Computed values

1. B2 N2 Ti3 (R-3m, No. 166), (10-17) face: r²SCAN surface energy 1.94 J/m2
2. Ga3 Ni3 Si4 (Im-3m, No. 229), (111) face, treated as non-magnetic: r²SCAN surface energy 1.00 J/m2
3. Mo2 N3 Ti2 (I4/mmm, No. 139), (100) face: r²SCAN surface energy 1.82 J/m2
4. Mg1 S3 Te1 (P63, No. 173), (10-11) face: r²SCAN+rVV10 surface energy 0.45 J/m2